First-principles data

According to HSE06, Nb3TeI6Br (space group P3m1) has a theoretical VBM–CBM gap of 1.16 eV. At the r2SCAN+rVV10 level, RbAgSnBi2 (space group I4mm) shows a theoretical VBM–CBM gap of 0.00 eV. According to HSE06, monoclinic BiRuO4 (space group P2/c) has a theoretical VBM–CBM gap of 1.16 eV. According to r2SCAN+U, triclinic Zn4MnFe3O8 (space group P1) has a theoretical VBM–CBM gap of 0.13 eV.